DFT results

Ga3Nb (I4/mmm, #139) by r2SCAN meta-GGA (remark: doubtful) -> resistivity times mean free path, ρλ (along c) 41.58 10⁻¹⁶ Ω m²
InBP2 (R-3m, #166) by DFT (PBEsol) (remark: doubtful) -> resistivity times mean free path, ρλ (along c) 6.488 10⁻¹⁶ Ω m²
HfWMoC2 (R3m), on the lattice of TiWMoC2 by DFT (PBEsol) -> resistivity times mean free path, ρλ (along c) 7.278 10⁻¹⁶ Ω m²
Y2C (R-3m, #166), [0001] axis strained uniaxially by -3% by r2SCAN meta-GGA (remark: doubtful) -> resistivity times mean free path, ρλ (along c) 46.35 10⁻¹⁶ Ω m²
AlB2 (P6/mmm, #191) by vdW-DF-cx -> resistivity times mean free path, ρλ (along c) 6.787 10⁻¹⁶ Ω m²
Ru2LaSi2 (I4/mmm, #139) by r2SCAN meta-GGA -> resistivity times mean free path, ρλ (along c) 10.29 10⁻¹⁶ Ω m²
HfZr2CN2 (P-3m1, #164) by r2SCAN meta-GGA -> resistivity times mean free path, ρλ (along c) 12.76 10⁻¹⁶ Ω m²
hcp Re (P63/mmc, #194), +2.4% isotropic strain within the (0001) plane by AM05 -> resistivity times mean free path, ρλ (along c) 4.785 10⁻¹⁶ Ω m², energy relative to the unstrained cell 36.68 meV/atom, mean in-plane stress, positive in tension 16.35 GPa
Ni2YB2C (I4/mmm, #139), -3% isotropic strain within the (001) plane by DFT (PBEsol) -> resistivity times mean free path, ρλ (along c) 9.217 10⁻¹⁶ Ω m², energy relative to the unstrained cell 20.83 meV/atom, mean in-plane stress, positive in tension -11.67 GPa
Sn3Ag (P-3m1, #164), lattice fixed to that of AgIn3 by DFT (PBEsol) -> resistivity times mean free path, ρλ (along c) 11.17 10⁻¹⁶ Ω m²
Ga2Al2La (P-3m1, #164) by r2SCAN meta-GGA -> resistivity times mean free path, ρλ (along c) 17.43 10⁻¹⁶ Ω m²
β-MoB2, +0.5% isotropic strain within the (0001) plane by DFT (PBEsol) -> resistivity times mean free path, ρλ (along c) 6.793 10⁻¹⁶ Ω m², energy relative to the unstrained cell 0.918 meV/atom, mean in-plane stress, positive in tension 3.150 GPa
WC-type NbN by DFT (PBEsol) -> resistivity times mean free path, ρλ (along c) 74.96 10⁻¹⁶ Ω m²
L12 PdCu3 (Pm-3m), +1.6% biaxial strain in the (001) plane, other dimensions held by DFT (PBEsol) -> resistivity times mean free path, ρλ (along c) 8.123 10⁻¹⁶ Ω m², energy relative to the unstrained cell 7.067 meV/atom, mean in-plane stress, positive in tension 5.522 GPa
Ag2H (P-3m1, #164) by r2SCAN meta-GGA -> resistivity times mean free path, ρλ (along c) 12.69 10⁻¹⁶ Ω m²
rutile IrO2 by r2SCAN meta-GGA -> resistivity times mean free path, ρλ (along c) 15.70 10⁻¹⁶ Ω m²
L1₁-ordered CuPt, +3% isotropic strain within the (0001) plane by DFT (PBEsol) -> resistivity times mean free path, ρλ (along c) 18.04 10⁻¹⁶ Ω m², energy relative to the unstrained cell 27.63 meV/atom, mean in-plane stress, positive in tension 10.50 GPa
MoVC (I-4m2, #119) by DFT (PBEsol) -> resistivity times mean free path, ρλ (along c) 32.01 10⁻¹⁶ Ω m², Poisson's ratio (Hill average) 0.260, longitudinal speed of sound in a polycrystal 7.330 km/s, transverse speed of sound in a polycrystal 4.177 km/s, elastic Debye temperature 610.6 K
Ni2LuB2C (I4/mmm, #139) by r2SCAN meta-GGA -> resistivity times mean free path, ρλ (along c) 9.690 10⁻¹⁶ Ω m²
α-Ti (P63/mmc), -3.6% biaxial strain in the (0001) plane, other dimensions held by DFT (PBEsol) -> resistivity times mean free path, ρλ (along c) 8.670 10⁻¹⁶ Ω m², energy relative to the unstrained cell 39.80 meV/atom, mean in-plane stress, positive in tension -11.29 GPa
Ag2AuSb (P3m1, #156) by r2SCAN meta-GGA -> resistivity times mean free path, ρλ (along c) 12.26 10⁻¹⁶ Ω m²
rock salt ScAs (Fm-3m, #225), biaxially strained by +2% in the (001) plane, cell otherwise fixed by DFT (PBEsol) -> resistivity times mean free path, ρλ (along c) 39.11 10⁻¹⁶ Ω m², energy relative to the unstrained cell 11.32 meV/atom, mean in-plane stress, positive in tension 4.348 GPa
perovskite AlTi3C, -2.25% isotropic strain within the (001) plane by r2SCAN meta-GGA -> resistivity times mean free path, ρλ (along c) 12.89 10⁻¹⁶ Ω m², energy relative to the unstrained cell 18.52 meV/atom, mean in-plane stress, positive in tension -9.450 GPa
Hf2ZrC3 (P-3m1) by r2SCAN meta-GGA -> resistivity times mean free path, ρλ (along c) 29.44 10⁻¹⁶ Ω m²
TiZrHfN3 (I4mm, #107) by DFT (PBEsol) -> resistivity times mean free path, ρλ (along c) 16.64 10⁻¹⁶ Ω m²
hcp La (P63/mmc, #194) by r2SCAN meta-GGA -> resistivity times mean free path, ρλ (along c) 7.118 10⁻¹⁶ Ω m²
W3Ta2 (R-3m, #166) by r2SCAN meta-GGA -> resistivity times mean free path, ρλ (along c) 12.89 10⁻¹⁶ Ω m²
α-ThSi2-type LaSi2, lattice fixed to that of SrSi2 by r2SCAN meta-GGA -> resistivity times mean free path, ρλ (along c) 16.78 10⁻¹⁶ Ω m²
Ga2Li3 (R-3m, #166) by r2SCAN meta-GGA -> resistivity times mean free path, ρλ (along c) 17.57 10⁻¹⁶ Ω m²
C15 V2Ta (Fd-3m, #227), +3% isotropic strain within the (001) plane by r2SCAN meta-GGA -> resistivity times mean free path, ρλ (along c) 10.14 10⁻¹⁶ Ω m², energy relative to the unstrained cell 14.46 meV/atom, mean in-plane stress, positive in tension 5.826 GPa
Hf2Si (I4/mcm, #140), lattice fixed to that of Hf2Ge by r2SCAN meta-GGA -> resistivity times mean free path, ρλ (along c) 11.86 10⁻¹⁶ Ω m²
AlB2-type TiB2 by DFT (PBEsol) -> resistivity times mean free path, ρλ (along c) 27.98 10⁻¹⁶ Ω m²